When O'3-NaNiO2 in C2/m is calculated with r2SCAN+U and HSE06, the highest polar longitudinal frequency is 689 cm-1.